DFT results

According to r²SCAN, Cl at the (10-12)[1-210] symmetric tilt grain boundary in hcp Ru (substituting for Ru, 5.84 solute atoms per nm²) has a minimum Cl-Ru internuclear distance of 2.34 Å, a d_min(Cl-Cl) of 2.70 Å, a Cl solute Bader net charge of -0.54 e and a dilation normal to the GB plane relative to the clean GB of 0.02 Å.